First-principles data

Calculations on tetragonal FeRu<sub>4</sub>In<sub>5</sub> in #123 (P = 5 GPa) with AM05 yield a magnetic moment of 0.22 μB/atom.

With PBEsol+U, we obtain for rhombohedral LiFeSn<sub>2</sub>O<sub>6</sub> in #146 (parallel (FM) spin order) a magnetic moment of 0.50 μB/atom.